- gas-phase reaction Mn(MeCp)(CO)3 + H2O → Mn(OH)(CO)3 + MeCpH: r²SCAN-D4//PBE0-D3(BJ) (remark: not checked against measurements) ΔH(298 K) of reaction 196.0 kJ/mol
- the gas-phase reaction Te(iPr)2 + H2O → Te(iPr)(OH) + C3H8: CCSD(T)//PBE0-D3(BJ) (remark: not checked against measurements) ΔH(298 K) of reaction 33.5 kJ/mol
- oxidative addition PtCl₂(CO)(g) + N₂H₄(g) → Pt(NH₂)₂Cl₂(CO)(g): PBE0-D3(BJ)//ωB97X-D3(BJ) (remark: the same calculation in ωB97M-V missed its lab check on transition metals' reaction enthalpies) molar reaction enthalpy Δ_rH at T = 298 K -25.6 kJ/mol
- gas-phase ligand exchange between NbF₅ and AlI₃ to form NbF₄I and AlFI₂: ωB97M-V//ωB97X-D3(BJ) (remark: not checked against measurements) molar reaction enthalpy Δ_rH at T = 298 K 13.1 kJ/mol, ΔG_r at 1 bar and 100 °C 4.9 kJ/mol, ΔG_r at 1 bar and 200 °C 2.5 kJ/mol, ΔG_r at 1 bar and 300 °C 0.1 kJ/mol, ΔG_r at 1 bar and 400 °C -2.3 kJ/mol
- gas-phase reaction NbH(OEt)4 → Nb(OEt)3 + EtOH: ωB97M(2)//PBE0-D3(BJ) (remark: not checked against measurements) ΔH(298 K) of reaction 206.7 kJ/mol
- gas-phase silylation Ru(CH3)Cp(CO)2 + SiH4 → Ru(SiH3)Cp(CO)2 + CH4: PW6B95-D3(BJ)//ωB97X-D3(BJ) (remark: not checked against measurements) molar reaction enthalpy Δ_rH at T = 298 K -132.3 kJ/mol
- gas-phase reaction IrH(CO)4 → Ir(CO)4 + H: CCSD(T)//PBE0-D3(BJ) (remark: not checked against measurements) enthalpy change for the reaction at 298 K 312.3 kJ/mol
- gas-phase abstraction Ru(EtCp)(dmpd) + H → Ru(CH3C(CH2)CHC(CH2)CH2)(EtCp) + H2, dmpd: 2,4-dimethylpentadienyl: PBE0-D3(BJ)//ωB97X-D3(BJ) (remark: the same calculation in ωB97M-V missed its lab check on transition metals' reaction enthalpies) molar reaction enthalpy Δ_rH at T = 298 K -28.4 kJ/mol
- gas-phase reaction SbH2Me → SbH + CH4: PBE0-D3(BJ) (remark: not checked against measurements) ΔH(298 K) of reaction 63.0 kJ/mol, reaction entropy at a temperature of 298 K and a pressure of 1 bar 114 J/(mol K)
- gas-phase reaction V(tBu)4 → VH(tBu)3 + Me2C=CH2: ωB97M-V//PBE0-D3(BJ) (remark: not checked against measurements) ΔH(298 K) of reaction 78.4 kJ/mol, Gibbs free energy of reaction at 298 K and 1 bar 19 kJ/mol, Gibbs free energy of reaction at 500 K and 1 bar -20 kJ/mol, Gibbs free energy of reaction at 700 K and 1 bar -58 kJ/mol
- gas-phase ligand exchange Pt(CH3)2(cod) + BH3 → PtH(CH3)(cod) + BH2CH3, cod: 1,5-cyclooctadiene: ωB97M-V//ωB97X-D3(BJ) (remark: not checked against measurements) molar reaction enthalpy Δ_rH at T = 298 K -52.6 kJ/mol, ΔG_r at 1 bar and 100 °C -65.3 kJ/mol, ΔG_r at 1 bar and 200 °C -68.7 kJ/mol, ΔG_r at 1 bar and 300 °C -72.0 kJ/mol, ΔG_r at 1 bar and 400 °C -75.3 kJ/mol
- gas-phase reaction Mo(cyclo[CH2CHCHCHCHCHCH])(CO)2 + B(OH)(OSiH3)2 → MoH(cyclo[CH2CHCHCHCHCHCH])(OB(OSiH3)2)(CO)2, second reactant: a molecular model of boron's hydroxyl; surface modeled: silica: PW6B95-D3(BJ)//ωB97X-D3(BJ) (remark: not checked against measurements) molar reaction enthalpy Δ_rH at T = 298 K -74.2 kJ/mol
- gas-phase protolysis Co(tmeda)Cl2 + HI → Co(tmeda)ClI + HCl, tmeda: tetramethylethylenediamine: PW6B95-D3(BJ)//ωB97X-D3(BJ) (remark: the same calculation in ωB97M-V missed its lab check on transition metals' reaction enthalpies) molar reaction enthalpy Δ_rH at T = 298 K -15.8 kJ/mol
- gas-phase reaction NH3 + cyclo[OSiH2OSiH2] → NH2SiH2OSiH2OH, second reactant: a molecular model of a siloxane ring of two Si; surface modeled: silica: PW6B95-D3(BJ)//ωB97X-D3(BJ) (remark: not checked against measurements) molar reaction enthalpy Δ_rH at T = 298 K -76.1 kJ/mol
- gas-phase reaction Ti(NEt2)4 + H2 → TiH(NEt2)3 + HNEt2: r²SCAN-D4//PBE0-D3(BJ) (remark: not checked against measurements) ΔH(298 K) of reaction 80.0 kJ/mol
- gas-phase reaction Co(MeCp)2 + NH3 → Co(MeCp)(NH2) + MeCpH: r²SCAN-D4//PBE0-D3(BJ) (remark: not checked against measurements; a ground state's spin is unsure) ΔH(298 K) of reaction 162.2 kJ/mol